Relaxed structures from a DFT study of Mn substituting for Si at the Σ11 (113)[1-10] symmetric tilt grain boundary in fluorite NiSi2

They can include metastable forms and reference structures, such as a clean host or a free molecule. Learned potentials proposed many of the starting structures, and made any amorphous part.

A slab (MnNi42Si83, net moment 3.8 μB), relaxed in r2SCAN with the first 21 atoms held:
126
Lattice="5.7128 -6.3158 0 5.7128 6.3158 0 0 0 35.05" pbc="T T F"
Ni 3.911 -2.376 16.39
Ni 7.72 -2.376 16.39
Ni 5.816 3.94 16.39
Si 3.719 -0.104 16.989
Si 7.528 -0.104 16.989
Si 5.624 6.212 16.989
Si 3.239 -3.394 18.323
Si 7.047 -3.394 18.323
Si 5.179 -1.893 18.329
Si 8.988 -1.893 18.329
Ni 1.791 0.472 18.328
Ni 5.599 0.472 18.328
Ni 9.408 0.472 18.328
Si 5.143 2.922 18.323
Si 7.084 4.423 18.329
Si 3.718 -0.099 19.673
Si 7.527 -0.099 19.673
Si 5.623 6.217 19.673
Ni 3.9 -2.373 20.252
Ni 7.709 -2.373 20.252
Ni 5.804 3.943 20.252
Si 5.752 -2.816 6.496
Si 3.848 3.5 6.497
Si 7.656 3.5 6.496
Ni 1.943 -0.483 6.909
Ni 5.752 -0.483 6.909
Ni 9.56 -0.483 6.909
Si 1.938 1.874 7.084
Si 5.746 1.874 7.084
Si 9.555 1.874 7.085
Si 5.753 -6.231 7.939
Si 3.848 0.085 7.939
Si 7.657 0.085 7.939
Ni 5.747 -3.959 8.576
Ni 3.843 2.357 8.576
Ni 7.651 2.357 8.576
Si 1.941 -1.661 8.811
Si 5.749 -1.661 8.811
Si 9.558 -1.661 8.811
Si 3.843 -3.406 9.695
Si 7.652 -3.406 9.695
Si 5.747 2.909 9.695
Ni 3.846 -1.091 10.037
Ni 7.655 -1.091 10.038
Ni 5.75 5.225 10.038
Si 5.743 -5.143 10.489
Si 3.839 1.172 10.489
Si 7.647 1.172 10.489
Si 1.942 -0.552 11.232
Si 5.75 -0.552 11.232
Si 9.559 -0.552 11.232
Ni 1.932 1.723 11.746
Ni 5.74 1.723 11.746
Ni 9.549 1.724 11.746
Si 3.851 -2.286 12.031
Si 7.659 -2.286 12.031
Si 5.755 4.029 12.031
Si 5.741 -4.032 12.957
Si 3.836 2.283 12.957
Si 7.645 2.284 12.957
Ni 1.947 -1.726 13.213
Ni 5.755 -1.726 13.214
Ni 9.564 -1.726 13.213
Si 1.933 0.532 13.733
Si 5.742 0.533 13.734
Si 9.55 0.532 13.733
Si 3.847 -1.197 14.479
Si 7.656 -1.197 14.479
Si 5.752 5.118 14.479
Ni 5.735 -5.24 14.96
Ni 3.831 1.075 14.96
Ni 7.64 1.076 14.959
Si 5.788 -2.893 15.271
Si 3.883 3.423 15.271
Si 7.692 3.423 15.27
Si 1.906 1.607 16.232
Si 5.715 1.607 16.232
Si 9.523 1.607 16.233
Si 1.894 1.612 20.428
Si 5.705 1.612 20.421
Si 9.514 1.612 20.424
Si 5.778 -2.895 21.372
Si 3.872 3.422 21.378
Si 7.675 3.434 21.387
Ni 5.721 -5.231 21.706
Ni 3.821 1.081 21.693
Ni 7.628 1.091 21.701
Si 3.831 -1.193 22.171
Si 7.653 -1.189 22.161
Si 5.739 5.12 22.17
Si 1.923 0.544 22.932
Si 5.729 0.544 22.934
Si 9.537 0.538 22.932
Ni 1.919 -1.711 23.443
Ni 5.76 -1.727 23.398
Ni 9.555 -1.728 23.422
Si 5.728 -4.025 23.718
Si 3.823 2.291 23.698
Si 7.629 2.302 23.706
Si 3.853 -2.297 24.568
Si 7.646 -2.27 24.62
Si 5.738 4.059 24.664
Ni 1.93 1.75 24.905
Ni 9.531 1.731 24.913
Ni 5.715 1.772 24.91
Si 9.583 -0.553 25.383
Si 1.9 -0.539 25.443
Si 5.767 -0.526 25.371
Si 7.587 1.203 26.134
Si 5.798 -5.135 26.191
Si 3.821 1.174 26.161
Ni 3.878 -1.081 26.451
Ni 7.674 -1.042 26.533
Ni 5.723 5.22 26.637
Si 3.734 -3.296 27.006
Si 7.649 -3.341 27.029
Si 5.676 2.907 27.097
Ni 5.671 -3.738 27.938
Si 1.978 -1.639 27.865
Mn 9.687 0.602 27.852
Si 9.498 -1.807 27.962
Si 5.685 -1.474 28.01
Ni 3.753 2.244 28.097
Ni 7.607 2.33 28.052
Si 3.695 -0.005 28.56
Si 7.391 0.134 28.625

A slab (MnNi42Si83, net moment 2.6 μB), relaxed in r2SCAN with the first 21 atoms held:
126
Lattice="5.7128 -6.3158 0 5.7128 6.3158 0 0 0 35.05" pbc="T T F"
Ni 3.911 -2.376 16.39
Ni 7.72 -2.376 16.39
Ni 5.816 3.94 16.39
Si 3.719 -0.104 16.989
Si 7.528 -0.104 16.989
Si 5.624 6.212 16.989
Si 3.239 -3.394 18.323
Si 7.047 -3.394 18.323
Si 5.179 -1.893 18.329
Si 8.988 -1.893 18.329
Ni 1.791 0.472 18.328
Ni 5.599 0.472 18.328
Ni 9.408 0.472 18.328
Si 5.143 2.922 18.323
Si 7.084 4.423 18.329
Si 3.718 -0.099 19.673
Si 7.527 -0.099 19.673
Si 5.623 6.217 19.673
Ni 3.9 -2.373 20.252
Ni 7.709 -2.373 20.252
Ni 5.804 3.943 20.252
Si 5.751 -2.814 6.495
Si 3.846 3.502 6.495
Si 7.655 3.501 6.496
Ni 1.943 -0.482 6.908
Ni 5.751 -0.482 6.908
Ni 9.56 -0.482 6.908
Si 1.937 1.876 7.083
Si 5.746 1.876 7.083
Si 9.554 1.876 7.083
Si 5.752 -6.229 7.938
Si 3.848 0.087 7.938
Si 7.656 0.087 7.939
Ni 5.747 -3.957 8.575
Ni 3.843 2.359 8.575
Ni 7.651 2.359 8.575
Si 1.94 -1.659 8.81
Si 5.749 -1.659 8.81
Si 9.557 -1.659 8.81
Si 3.843 -3.404 9.694
Si 7.651 -3.404 9.694
Si 5.747 2.911 9.694
Ni 3.846 -1.089 10.037
Ni 7.654 -1.089 10.037
Ni 5.75 5.227 10.037
Si 5.742 -5.142 10.488
Si 3.838 1.174 10.488
Si 7.646 1.174 10.489
Si 1.941 -0.55 11.231
Si 5.75 -0.55 11.232
Si 9.559 -0.551 11.232
Ni 1.932 1.725 11.745
Ni 5.74 1.725 11.745
Ni 9.549 1.725 11.745
Si 3.85 -2.285 12.03
Si 7.659 -2.285 12.031
Si 5.755 4.031 12.03
Si 5.74 -4.031 12.956
Si 3.836 2.285 12.956
Si 7.644 2.284 12.956
Ni 1.946 -1.725 13.212
Ni 5.754 -1.725 13.212
Ni 9.563 -1.725 13.212
Si 1.933 0.533 13.732
Si 5.741 0.533 13.732
Si 9.549 0.533 13.732
Si 3.847 -1.197 14.479
Si 7.656 -1.197 14.479
Si 5.752 5.119 14.479
Ni 5.735 -5.24 14.957
Ni 3.83 1.076 14.959
Ni 7.638 1.076 14.958
Si 5.787 -2.893 15.27
Si 3.883 3.423 15.27
Si 7.691 3.422 15.269
Si 1.905 1.607 16.233
Si 5.714 1.607 16.233
Si 9.523 1.607 16.232
Si 1.895 1.616 20.427
Si 5.697 1.614 20.426
Si 9.515 1.613 20.42
Si 5.775 -2.886 21.383
Si 3.869 3.411 21.407
Si 7.68 3.422 21.371
Ni 5.723 -5.226 21.698
Ni 3.814 1.084 21.691
Ni 7.624 1.083 21.674
Si 3.84 -1.185 22.165
Si 7.636 -1.189 22.17
Si 5.739 5.127 22.163
Si 9.527 0.549 22.922
Si 1.93 0.554 22.95
Si 5.719 0.554 22.948
Ni 1.938 -1.731 23.398
Ni 5.741 -1.722 23.425
Ni 9.55 -1.708 23.408
Si 5.714 -4.019 23.704
Si 7.624 2.289 23.677
Si 3.815 2.278 23.766
Si 3.839 -2.264 24.639
Si 7.649 -2.293 24.607
Si 5.736 4.042 24.613
Ni 1.86 1.749 24.914
Ni 5.77 1.771 24.883
Ni 9.499 1.754 24.896
Si 1.989 -0.549 25.34
Si 5.689 -0.505 25.429
Si 9.553 -0.535 25.383
Si 5.661 -5.098 26.114
Si 7.597 1.182 26.159
Ni 7.661 -1.077 26.513
Ni 5.756 5.282 26.521
Ni 3.818 -1.136 26.615
Si 3.791 -3.427 27.048
Si 7.713 -3.342 27.004
Si 5.702 2.926 26.969
Mn 2.044 0.585 27.516
Si 5.811 -1.591 27.921
Si 9.549 -1.532 27.945
Ni 5.749 -3.925 28.023
Si 1.823 -1.766 27.958
Ni 7.587 2.304 28.091
Ni 3.866 2.501 28.107
Si 4.316 0.335 28.29
Si 7.622 0.053 28.579
Si 11.236 0.168 28.583

A slab (MnNi42Si83, net moment 3.5 μB), relaxed in r2SCAN with the first 21 atoms held:
126
Lattice="5.7128 -6.3158 0 5.7128 6.3158 0 0 0 35.05" pbc="T T F"
Ni 3.911 -2.376 16.39
Ni 7.72 -2.376 16.39
Ni 5.816 3.94 16.39
Si 3.719 -0.104 16.989
Si 7.528 -0.104 16.989
Si 5.624 6.212 16.989
Si 3.239 -3.394 18.323
Si 7.047 -3.394 18.323
Si 5.179 -1.893 18.329
Si 8.988 -1.893 18.329
Ni 1.791 0.472 18.328
Ni 5.599 0.472 18.328
Ni 9.408 0.472 18.328
Si 5.143 2.922 18.323
Si 7.084 4.423 18.329
Si 3.718 -0.099 19.673
Si 7.527 -0.099 19.673
Si 5.623 6.217 19.673
Ni 3.9 -2.373 20.252
Ni 7.709 -2.373 20.252
Ni 5.804 3.943 20.252
Si 5.749 -2.816 6.495
Si 3.849 3.501 6.496
Si 7.654 3.501 6.495
Ni 1.942 -0.483 6.908
Ni 5.751 -0.483 6.908
Ni 9.56 -0.483 6.908
Si 1.937 1.875 7.083
Si 5.746 1.874 7.083
Si 9.554 1.875 7.083
Si 5.752 -6.23 7.938
Si 3.848 0.085 7.938
Si 7.656 0.086 7.939
Ni 5.747 -3.958 8.575
Ni 3.843 2.357 8.575
Ni 7.651 2.358 8.575
Si 1.941 -1.66 8.81
Si 5.749 -1.66 8.81
Si 9.558 -1.66 8.81
Si 3.843 -3.406 9.694
Si 7.651 -3.406 9.694
Si 5.747 2.91 9.695
Ni 3.846 -1.09 10.037
Ni 7.655 -1.09 10.037
Ni 5.75 5.226 10.037
Si 5.743 -5.143 10.488
Si 3.839 1.173 10.489
Si 7.647 1.173 10.489
Si 1.942 -0.552 11.231
Si 5.75 -0.552 11.232
Si 9.559 -0.552 11.231
Ni 1.932 1.724 11.746
Ni 5.74 1.724 11.746
Ni 9.549 1.724 11.745
Si 3.851 -2.286 12.03
Si 7.659 -2.286 12.031
Si 5.755 4.03 12.031
Si 5.74 -4.032 12.956
Si 3.836 2.284 12.957
Si 7.645 2.284 12.956
Ni 1.946 -1.725 13.213
Ni 5.755 -1.725 13.213
Ni 9.563 -1.725 13.212
Si 1.933 0.533 13.733
Si 5.741 0.533 13.733
Si 9.55 0.533 13.732
Si 3.847 -1.197 14.479
Si 7.656 -1.197 14.479
Si 5.751 5.118 14.479
Ni 5.735 -5.24 14.959
Ni 3.83 1.076 14.961
Ni 7.64 1.076 14.959
Si 5.787 -2.893 15.27
Si 3.883 3.423 15.27
Si 7.692 3.423 15.27
Si 1.905 1.607 16.232
Si 5.715 1.607 16.232
Si 9.523 1.607 16.233
Si 1.892 1.612 20.422
Si 5.712 1.613 20.423
Si 9.514 1.612 20.425
Si 5.777 -2.886 21.38
Si 3.871 3.43 21.381
Si 7.678 3.428 21.379
Ni 5.72 -5.229 21.703
Ni 3.821 1.084 21.68
Ni 7.637 1.086 21.705
Si 3.833 -1.191 22.167
Si 7.65 -1.192 22.169
Si 5.73 5.124 22.169
Si 1.928 0.546 22.919
Si 5.726 0.546 22.919
Si 9.541 0.537 22.951
Ni 1.922 -1.716 23.42
Ni 5.75 -1.716 23.42
Ni 9.55 -1.724 23.435
Si 5.721 -4.014 23.701
Si 3.825 2.295 23.68
Si 7.641 2.304 23.702
Si 3.836 -2.288 24.594
Si 7.646 -2.246 24.663
Si 5.741 4.071 24.665
Ni 9.537 1.739 24.933
Ni 1.932 1.766 24.881
Ni 5.717 1.766 24.882
Si 9.55 -0.583 25.421
Si 1.919 -0.531 25.393
Si 5.751 -0.532 25.394
Si 5.808 -5.076 26.135
Si 3.826 1.189 26.128
Si 7.558 1.237 26.135
Ni 3.835 -1.062 26.489
Ni 7.621 -1.023 26.607
Ni 5.765 5.296 26.609
Si 7.717 -3.341 27.025
Si 5.664 2.976 27.026
Si 3.834 -3.296 27.05
Mn 9.545 0.528 27.7
Ni 5.779 -3.894 28.028
Si 1.978 -1.576 27.95
Si 5.685 -1.572 27.953
Ni 7.603 2.415 28.027
Ni 3.834 2.178 28.063
Si 3.829 -0.028 28.629
Si 0.423 0.242 28.58
Si 7.247 0.234 28.58

A slab (MnNi42Si83, net moment 4.2 μB), relaxed in r2SCAN with the first 21 atoms held:
126
Lattice="5.7128 -6.3158 0 5.7128 6.3158 0 0 0 35.05" pbc="T T F"
Ni 3.911 -2.376 16.39
Ni 7.72 -2.376 16.39
Ni 5.816 3.94 16.39
Si 3.719 -0.104 16.989
Si 7.528 -0.104 16.989
Si 5.624 6.212 16.989
Si 3.239 -3.394 18.323
Si 7.047 -3.394 18.323
Si 5.179 -1.893 18.329
Si 8.988 -1.893 18.329
Ni 1.791 0.472 18.328
Ni 5.599 0.472 18.328
Ni 9.408 0.472 18.328
Si 5.143 2.922 18.323
Si 7.084 4.423 18.329
Si 3.718 -0.099 19.673
Si 7.527 -0.099 19.673
Si 5.623 6.217 19.673
Ni 3.9 -2.373 20.252
Ni 7.709 -2.373 20.252
Ni 5.804 3.943 20.252
Si 5.68 -2.779 6.539
Si 7.662 3.368 6.483
Si 3.927 3.538 6.537
Ni 1.949 -0.699 6.882
Ni 5.721 -0.471 6.915
Ni 9.603 -0.473 6.915
Mn 1.946 1.89 6.964
Si 5.771 1.858 7.117
Si 9.545 1.855 7.12
Si 0.121 0.118 7.893
Si 3.778 0.117 7.894
Si 7.663 0.048 7.951
Ni 5.712 -3.945 8.588
Ni 7.658 2.308 8.614
Ni 3.892 2.371 8.588
Si 1.945 -1.717 8.821
Si 5.753 -1.656 8.805
Si 9.563 -1.658 8.806
Si 7.658 -3.416 9.648
Si 3.836 -3.417 9.714
Si 5.768 2.899 9.714
Ni 3.848 -1.087 10.02
Ni 7.66 -1.102 10.05
Ni 5.758 5.228 10.021
Si 5.743 -5.142 10.483
Si 3.845 1.175 10.482
Si 7.65 1.151 10.523
Si 5.749 -0.552 11.23
Si 9.57 -0.552 11.231
Si 1.946 -0.548 11.219
Ni 1.936 1.718 11.742
Ni 5.745 1.72 11.767
Ni 9.551 1.719 11.767
Si 3.852 -2.285 12.023
Si 7.663 -2.299 12.023
Si 5.76 4.031 12.024
Si 5.749 -4.035 12.956
Si 3.835 2.282 12.956
Si 7.649 2.28 12.97
Ni 1.95 -1.725 13.205
Ni 5.756 -1.728 13.209
Ni 9.569 -1.728 13.21
Si 1.934 0.531 13.729
Si 5.742 0.528 13.741
Si 9.552 0.528 13.741
Si 3.848 -1.198 14.477
Si 7.658 -1.201 14.473
Si 5.756 5.118 14.477
Ni 5.739 -5.241 14.963
Ni 3.83 1.075 14.962
Ni 7.641 1.07 14.97
Si 5.788 -2.894 15.269
Si 3.883 3.422 15.269
Si 7.692 3.422 15.269
Si 1.907 1.608 16.233
Si 5.714 1.607 16.234
Si 9.525 1.607 16.235
Si 1.894 1.613 20.427
Si 5.702 1.613 20.427
Si 9.512 1.613 20.427
Si 5.775 -2.889 21.382
Si 3.87 3.427 21.382
Si 7.679 3.426 21.382
Ni 5.723 -5.227 21.7
Ni 3.818 1.089 21.7
Ni 7.627 1.089 21.7
Si 3.831 -1.188 22.165
Si 7.64 -1.188 22.165
Si 5.735 5.128 22.165
Si 1.921 0.548 22.94
Si 5.729 0.548 22.939
Si 9.538 0.548 22.939
Ni 1.929 -1.716 23.413
Ni 5.738 -1.717 23.413
Ni 9.546 -1.716 23.413
Si 5.726 -4.016 23.712
Si 3.821 2.3 23.712
Si 7.63 2.3 23.712
Si 3.833 -2.266 24.616
Si 7.642 -2.265 24.616
Si 5.737 4.05 24.616
Ni 1.917 1.76 24.919
Ni 5.725 1.759 24.918
Ni 9.534 1.759 24.917
Si 1.929 -0.529 25.398
Si 5.738 -0.53 25.398
Si 9.546 -0.529 25.398
Si 5.727 -5.104 26.185
Si 3.823 1.211 26.185
Si 7.631 1.211 26.184
Ni 3.833 -1.063 26.527
Ni 7.642 -1.063 26.528
Ni 5.737 5.253 26.527
Si 3.831 -3.354 27.044
Si 7.639 -3.353 27.045
Si 5.735 2.963 27.044
Si 1.924 -1.545 27.978
Si 5.732 -1.546 27.979
Si 9.541 -1.545 27.979
Ni 5.734 -3.908 28.075
Ni 3.83 2.408 28.075
Ni 7.638 2.408 28.074
Si 5.737 -6.204 28.562
Si 3.834 0.112 28.562
Si 7.642 0.113 28.562

A slab (MnNi42Si83, net moment 3.6 μB), relaxed in r2SCAN with the first 21 atoms held:
126
Lattice="5.7128 -6.3158 0 5.7128 6.3158 0 0 0 35.05" pbc="T T F"
Ni 3.911 -2.376 16.39
Ni 7.72 -2.376 16.39
Ni 5.816 3.94 16.39
Si 3.719 -0.104 16.989
Si 7.528 -0.104 16.989
Si 5.624 6.212 16.989
Si 3.239 -3.394 18.323
Si 7.047 -3.394 18.323
Si 5.179 -1.893 18.329
Si 8.988 -1.893 18.329
Ni 1.791 0.472 18.328
Ni 5.599 0.472 18.328
Ni 9.408 0.472 18.328
Si 5.143 2.922 18.323
Si 7.084 4.423 18.329
Si 3.718 -0.099 19.673
Si 7.527 -0.099 19.673
Si 5.623 6.217 19.673
Ni 3.9 -2.373 20.252
Ni 7.709 -2.373 20.252
Ni 5.804 3.943 20.252
Si 7.872 3.559 6.435
Si 5.874 -2.897 6.504
Ni 5.83 -0.618 6.892
Ni 1.963 -0.532 6.934
Ni 9.621 -0.288 7.035
Si 9.602 1.973 7.046
Si 5.79 1.643 7.109
Si 1.886 1.807 7.219
Mn 5.619 4.036 7.292
Si 3.898 0.042 7.884
Si 5.831 -6.15 7.982
Si 7.653 0.119 7.96
Ni 3.845 2.33 8.485
Ni 5.7 -3.955 8.649
Ni 7.619 2.399 8.573
Si 5.75 -1.68 8.832
Si 9.463 -1.678 8.795
Si 2 -1.647 8.858
Si 3.811 -3.391 9.721
Si 7.67 -3.401 9.658
Si 5.703 2.882 9.72
Ni 5.751 5.197 10.032
Ni 3.861 -1.066 10.051
Ni 7.637 -1.085 10.055
Si 5.721 -5.167 10.528
Si 3.84 1.19 10.455
Si 7.641 1.181 10.483
Si 9.559 -0.563 11.222
Si 1.937 -0.544 11.233
Si 5.747 -0.547 11.249
Ni 1.938 1.732 11.719
Ni 5.736 1.721 11.746
Ni 9.53 1.715 11.758
Si 3.851 -2.287 12.037
Si 7.656 -2.285 12.036
Si 5.753 4.027 12.034
Si 5.739 -4.032 12.949
Si 3.832 2.283 12.954
Si 7.635 2.286 12.963
Ni 1.945 -1.72 13.207
Ni 5.752 -1.731 13.219
Ni 9.564 -1.726 13.209
Si 1.936 0.538 13.726
Si 5.736 0.529 13.737
Si 9.543 0.529 13.741
Si 3.843 -1.196 14.482
Si 7.655 -1.2 14.479
Si 5.75 5.12 14.48
Ni 5.737 -5.237 14.952
Ni 3.828 1.078 14.958
Ni 7.631 1.076 14.963
Si 5.788 -2.893 15.275
Si 3.884 3.425 15.272
Si 7.69 3.426 15.27
Si 1.903 1.608 16.233
Si 5.71 1.607 16.236
Si 9.522 1.607 16.23
Si 1.896 1.614 20.427
Si 5.704 1.614 20.426
Si 9.513 1.614 20.426
Si 5.775 -2.888 21.382
Si 3.871 3.428 21.382
Si 7.679 3.428 21.382
Ni 5.724 -5.227 21.699
Ni 3.819 1.089 21.7
Ni 7.628 1.089 21.699
Si 3.832 -1.188 22.165
Si 7.641 -1.188 22.165
Si 5.737 5.128 22.165
Si 1.922 0.548 22.94
Si 5.73 0.549 22.94
Si 9.539 0.549 22.94
Ni 1.93 -1.716 23.414
Ni 5.739 -1.716 23.413
Ni 9.547 -1.716 23.413
Si 5.727 -4.016 23.711
Si 3.823 2.3 23.712
Si 7.631 2.3 23.711
Si 3.834 -2.265 24.616
Si 7.643 -2.265 24.616
Si 5.739 4.051 24.616
Ni 1.918 1.76 24.918
Ni 5.727 1.76 24.918
Ni 9.536 1.76 24.918
Si 1.93 -0.529 25.398
Si 5.739 -0.529 25.398
Si 9.548 -0.529 25.398
Si 5.729 -5.103 26.185
Si 3.824 1.212 26.185
Si 7.633 1.212 26.185
Ni 3.835 -1.062 26.528
Ni 7.643 -1.062 26.528
Ni 5.739 5.254 26.528
Si 3.832 -3.352 27.045
Si 7.641 -3.352 27.045
Si 5.737 2.963 27.044
Si 1.926 -1.544 27.978
Si 5.734 -1.544 27.978
Si 9.543 -1.544 27.978
Ni 5.736 -3.907 28.075
Ni 3.832 2.409 28.075
Ni 7.64 2.409 28.075
Si 5.74 -6.202 28.563
Si 3.835 0.114 28.563
Si 7.644 0.114 28.563

A slab (MnNi42Si83, net moment 4.4 μB), relaxed in r2SCAN with the first 21 atoms held:
126
Lattice="5.7128 -6.3158 0 5.7128 6.3158 0 0 0 35.05" pbc="T T F"
Ni 3.911 -2.376 16.39
Ni 7.72 -2.376 16.39
Ni 5.816 3.94 16.39
Si 3.719 -0.104 16.989
Si 7.528 -0.104 16.989
Si 5.624 6.212 16.989
Si 3.239 -3.394 18.323
Si 7.047 -3.394 18.323
Si 5.179 -1.893 18.329
Si 8.988 -1.893 18.329
Ni 1.791 0.472 18.328
Ni 5.599 0.472 18.328
Ni 9.408 0.472 18.328
Si 5.143 2.922 18.323
Si 7.084 4.423 18.329
Si 3.718 -0.099 19.673
Si 7.527 -0.099 19.673
Si 5.623 6.217 19.673
Ni 3.9 -2.373 20.252
Ni 7.709 -2.373 20.252
Ni 5.804 3.943 20.252
Si 5.749 -2.813 6.496
Si 3.845 3.503 6.496
Si 7.654 3.502 6.496
Ni 1.942 -0.481 6.908
Ni 5.75 -0.481 6.908
Ni 9.559 -0.481 6.908
Si 1.936 1.876 7.083
Si 5.745 1.876 7.083
Si 9.553 1.876 7.083
Si 5.751 -6.228 7.938
Si 3.847 0.088 7.938
Si 7.655 0.088 7.938
Ni 5.747 -3.956 8.575
Ni 3.842 2.36 8.575
Ni 7.651 2.36 8.575
Si 1.94 -1.659 8.81
Si 5.748 -1.659 8.81
Si 9.557 -1.659 8.81
Si 3.842 -3.404 9.695
Si 7.651 -3.404 9.694
Si 5.746 2.912 9.694
Ni 3.845 -1.088 10.037
Ni 7.653 -1.088 10.037
Ni 5.75 5.228 10.037
Si 5.742 -5.141 10.489
Si 3.838 1.175 10.488
Si 7.646 1.175 10.489
Si 1.941 -0.55 11.232
Si 5.749 -0.55 11.232
Si 9.558 -0.55 11.231
Ni 1.931 1.726 11.745
Ni 5.739 1.726 11.745
Ni 9.548 1.726 11.745
Si 3.85 -2.284 12.03
Si 7.658 -2.285 12.03
Si 5.754 4.031 12.03
Si 5.74 -4.031 12.956
Si 3.835 2.285 12.956
Si 7.644 2.285 12.956
Ni 1.946 -1.724 13.212
Ni 5.754 -1.724 13.212
Ni 9.563 -1.724 13.211
Si 1.932 0.534 13.732
Si 5.74 0.534 13.732
Si 9.549 0.534 13.732
Si 3.847 -1.196 14.479
Si 7.655 -1.197 14.479
Si 5.751 5.119 14.479
Ni 5.734 -5.239 14.959
Ni 3.83 1.077 14.959
Ni 7.638 1.076 14.958
Si 5.787 -2.893 15.269
Si 3.883 3.423 15.269
Si 7.691 3.422 15.269
Si 1.905 1.608 16.233
Si 5.713 1.608 16.233
Si 9.521 1.607 16.232
Si 1.895 1.615 20.429
Si 5.704 1.615 20.43
Si 9.513 1.614 20.418
Si 5.774 -2.888 21.383
Si 3.869 3.42 21.402
Si 7.681 3.427 21.383
Ni 5.714 -5.229 21.682
Ni 3.818 1.091 21.692
Ni 7.637 1.086 21.682
Si 3.832 -1.178 22.166
Si 7.641 -1.191 22.17
Si 5.736 5.125 22.171
Si 9.538 0.533 22.934
Si 1.915 0.555 22.934
Si 5.735 0.555 22.934
Ni 1.935 -1.71 23.407
Ni 5.735 -1.71 23.407
Ni 9.547 -1.724 23.422
Si 5.703 -4.016 23.694
Si 3.826 2.281 23.745
Si 7.661 2.3 23.694
Si 3.834 -2.297 24.611
Si 7.628 -2.264 24.628
Si 5.753 4.053 24.627
Ni 9.538 1.718 24.916
Ni 1.848 1.771 24.881
Ni 5.804 1.773 24.88
Si 9.548 -0.562 25.415
Si 1.951 -0.526 25.423
Si 5.719 -0.525 25.422
Si 5.73 -5.127 26.19
Mn 3.827 1.227 26.232
Si 7.634 1.191 26.19
Ni 3.836 -1.178 26.548
Ni 7.645 -1.082 26.555
Ni 5.737 5.231 26.555
Si 3.829 -3.428 27.048
Si 7.674 -3.395 27.039
Si 5.701 2.92 27.038
Si 1.934 -1.571 27.986
Si 5.732 -1.574 27.991
Si 9.543 -1.527 28.02
Ni 5.755 -3.923 28.087
Ni 7.618 2.394 28.088
Ni 3.831 2.451 28.241
Si 5.754 -6.201 28.565
Si 3.835 0.04 28.56
Si 7.621 0.115 28.566

A slab (MnNi42Si83, net moment 4.2 μB), relaxed in r2SCAN with the first 21 atoms held:
126
Lattice="5.7128 -6.3158 0 5.7128 6.3158 0 0 0 35.05" pbc="T T F"
Ni 3.911 -2.376 16.39
Ni 7.72 -2.376 16.39
Ni 5.816 3.94 16.39
Si 3.719 -0.104 16.989
Si 7.528 -0.104 16.989
Si 5.624 6.212 16.989
Si 3.239 -3.394 18.323
Si 7.047 -3.394 18.323
Si 5.179 -1.893 18.329
Si 8.988 -1.893 18.329
Ni 1.791 0.472 18.328
Ni 5.599 0.472 18.328
Ni 9.408 0.472 18.328
Si 5.143 2.922 18.323
Si 7.084 4.423 18.329
Si 3.718 -0.099 19.673
Si 7.527 -0.099 19.673
Si 5.623 6.217 19.673
Ni 3.9 -2.373 20.252
Ni 7.709 -2.373 20.252
Ni 5.804 3.943 20.252
Si 5.752 -2.814 6.496
Si 3.847 3.502 6.496
Si 7.654 3.502 6.496
Ni 1.943 -0.482 6.908
Ni 5.751 -0.481 6.908
Ni 9.56 -0.482 6.908
Si 1.937 1.876 7.083
Si 5.746 1.876 7.082
Si 9.554 1.875 7.084
Si 5.752 -6.229 7.938
Si 3.848 0.087 7.938
Si 7.656 0.087 7.938
Ni 5.747 -3.957 8.575
Ni 3.843 2.359 8.575
Ni 7.651 2.359 8.575
Si 1.94 -1.659 8.81
Si 5.749 -1.659 8.81
Si 9.558 -1.659 8.81
Si 3.843 -3.404 9.695
Si 7.651 -3.404 9.695
Si 5.747 2.911 9.695
Ni 3.846 -1.089 10.037
Ni 7.654 -1.088 10.037
Ni 5.75 5.227 10.037
Si 5.742 -5.141 10.489
Si 3.838 1.174 10.489
Si 7.647 1.174 10.489
Si 1.941 -0.55 11.232
Si 5.75 -0.55 11.232
Si 9.558 -0.55 11.231
Ni 1.932 1.725 11.746
Ni 5.74 1.725 11.746
Ni 9.549 1.725 11.745
Si 3.85 -2.285 12.031
Si 7.659 -2.285 12.03
Si 5.755 4.031 12.03
Si 5.74 -4.031 12.957
Si 3.836 2.285 12.957
Si 7.645 2.285 12.957
Ni 1.946 -1.724 13.212
Ni 5.754 -1.724 13.212
Ni 9.563 -1.724 13.212
Si 1.933 0.534 13.733
Si 5.741 0.534 13.733
Si 9.55 0.534 13.733
Si 3.847 -1.197 14.479
Si 7.656 -1.197 14.479
Si 5.751 5.119 14.479
Ni 5.735 -5.239 14.96
Ni 3.83 1.076 14.959
Ni 7.639 1.077 14.96
Si 5.787 -2.892 15.269
Si 3.883 3.423 15.269
Si 7.692 3.423 15.269
Si 1.905 1.608 16.233
Si 5.714 1.608 16.233
Si 9.523 1.608 16.233
Si 1.897 1.615 20.429
Si 5.704 1.615 20.429
Si 9.514 1.615 20.433
Si 5.777 -2.895 21.376
Si 3.87 3.425 21.387
Si 7.678 3.42 21.375
Ni 5.726 -5.23 21.701
Ni 3.821 1.089 21.708
Ni 7.628 1.085 21.701
Si 3.834 -1.19 22.159
Si 7.649 -1.192 22.167
Si 5.73 5.124 22.167
Si 1.922 0.546 22.945
Si 5.732 0.545 22.946
Si 9.54 0.534 22.942
Ni 1.927 -1.724 23.393
Ni 5.745 -1.724 23.395
Ni 9.55 -1.724 23.423
Si 5.733 -4.02 23.711
Si 3.825 2.3 23.726
Si 7.63 2.297 23.712
Si 3.835 -2.297 24.576
Si 7.643 -2.272 24.629
Si 5.742 4.044 24.629
Ni 9.538 1.74 24.904
Ni 1.917 1.755 24.933
Ni 5.732 1.755 24.933
Si 1.94 -0.546 25.378
Si 5.735 -0.546 25.38
Si 9.551 -0.544 25.443
Si 5.728 -5.111 26.19
Si 3.826 1.149 26.159
Si 7.638 1.206 26.19
Ni 3.838 -1.116 26.474
Ni 7.611 -1.061 26.529
Ni 5.78 5.255 26.528
Si 3.834 -3.388 27.023
Si 7.716 -3.334 27.094
Si 5.667 2.98 27.092
Si 1.957 -1.568 27.947
Si 5.714 -1.57 27.944
Ni 5.767 -3.901 28.066
Mn 9.55 -1.548 28.117
Ni 3.835 2.18 28.091
Ni 7.615 2.415 28.067
Si 5.818 -6.164 28.522
Si 7.575 0.15 28.521
Si 3.838 -0.039 28.576
